Task: estimate the PBEsol result for TiHf2N(010) (Immm) (6.1 Å slab).
Answer: density of states within about 0.2 eV of the Fermi level 0.741 states/eV per atom

Q: What does revTPSS give for a sheet of PoHgSe2 (C2/m) (1 layer)?
A: The mean electron mass is 0.32 electron masses.

Q: What does WC give for NiPdFeMn (P3m1) (remark: doubtful)?
A: The density of states within about 0.4 eV of the Fermi level is 1.192 states/eV per atom, the spin polarisation near the Fermi level is 3.54 % and the largest spin moment on one atom is 1.399 μB.

Q: What does PBEsol+U give for an Al substitutional on Zn (Al_Zn) (site 2 of 2) in Zn3CdO4 (R-3m) (doped with 16.7% aluminum) (remark: doubtful)?
A: The net spin moment of the cell is 0.084 μB and the largest spin moment on one atom is 0.024 μB.

Task: estimate the r²SCAN-L result for the neutral S vacancy (V_S) (site 4 of 7) in TaHf3S7Se (P3m1) (36-atom supercell).
Answer: density of states within about 0.4 eV of the Fermi level 0.217 states/eV per atom

Task: estimate the HSE06 result for Au substituting for Pd (site 3 of 3) in Sr2Pd4Ge3Si (P-4m2) (1 in 16).
Answer: density of states within about 0.4 eV of the Fermi level 0.393 states/eV per atom

Q: What does PBEsol+DMFT give for a Mo substitutional on Hf (Mo_Hf) in V4ZrHf (F-43m) (1 out of 4)?
A: The largest lasting moment of a d shell in the paramagnet is 0.366 μB and the largest instantaneous moment of a d shell is 1.935 μB.

Q: What does HSE06 give for PbCdO3(10-11) (R-3) (9.3 Å slab)?
A: The theoretical band gap is 1.54 eV.

Task: estimate the PET-OMAD-S+D3(BJ) (machine-learned potential) result for Cd2PbRbCsSe4 (Cm).
Answer: shear modulus (Hill average) 16.22 GPa, Young's modulus (Hill average) 41.18 GPa, highest zone-centre vibration of the computed cell 206.5 cm⁻¹, energy of mixing from Rb2PbCd2Se4 and Cs2PbCd2Se4 in the C2/m structure 2.042 meV/atom, Poisson's ratio (Hill average) 0.269 and longitudinal speed of sound in a polycrystal 2.903 km/s

Task: estimate the r2SCAN result for Bi substituting for Ge in GeF2 (P212121) (1 in 8).
Answer: net spin moment of the cell 1 μB and largest spin moment on one atom 0.272 μB

Q: What does r2SCAN give for the (10-10) surface of TiPd7Cu4 (P-3m1) (7.4 Å film)?
A: The density of states within about 0.2 eV of the Fermi level is 0.503 states/eV per atom.

Task: estimate the mBJ result for a Pt substitutional on Ag (Pt_Ag) in chalcopyrite silver gallium sulfide (doped with 12.5% platinum).
Answer: net spin moment of the cell 1 μB and largest spin moment on one atom 0.585 μB

Q: What does TASK give for the neutral Mg vacancy (Vac_Mg) (site 1 of 3) in FeVMg6O8 (P4/mmm) (32-atom supercell)?
A: The density of states within about 0.4 eV of the Fermi level is 0.238 states/eV per atom, the spin polarisation near the Fermi level is 24.40 %, the net spin moment of the cell is 13.57 μB and the largest spin moment on one atom is 3.933 μB.

Task: estimate the PBEsol result for BiSn3Cu2Au2(11-20) (P3m1) (6.4 Å slab) (remark: doubtful).
Answer: density of states within about 0.2 eV of the Fermi level 0.478 states/eV per atom

Q: What does r2SCAN give for Sc4C3 (I-43d)?
A: The energy of formation is -0.71 eV per atom.

Q: What does BEEF-vdW give for the (110) surface of Zr5Se4 (I4/m) (14.6 Å film)?
A: The work function is 3.72 eV.

Task: estimate the MS-PBEl result for layered perovskite NiRb2F4.
Answer: theoretical widest gap near the Fermi level 3.133 eV and theoretical gap between filled and empty levels 3.133 eV

Task: estimate the r2SCAN result for Zr5Hf3C2N2 (C2).
Answer: energy of formation -1.08 eV per atom

Task: estimate the MACE-MPA-0 (machine-learned potential) result for potassium thiogallate (KGaS2) (Pna21).
Answer: elastic Debye temperature 263.4 K

Task: estimate the HSE06 result for the (001) surface of AgIn4 (I4/m) (9.8 Å film).
Answer: theoretical band gap 0.00 eV

Q: What does HSE06 give for Sn3NiRh2La3(10-10) (P-62m) (19.4 Å slab)?
A: The work function is 2.53 eV.

Task: estimate the LDA result for AgNiSe3(010) (C2/m) (17.3 Å slab) (remark: doubtful: it includes the strain energy of another functional's geometry).
Answer: surface energy 0.98 J/m²

Task: estimate the LDA result for a neutral Si-on-Ge antisite (site 6 of 8) in SnSiGe2 (P1) (32-atom cell, from the pure elements) (remark: doubtful: it includes the strain energy of another functional's geometry).
Answer: defect formation energy 0.12 eV

Q: What does r²SCAN+D3(BJ) give for Tl substituting for Si in InSiTe3 (P-31m) (25% Tl) (remark: doubtful: the moment doesn't fit the electron count, so bands are partly filled on this k-mesh)?
A: The net spin moment of the cell is 0.556 μB and the largest spin moment on one atom is 0.064 μB.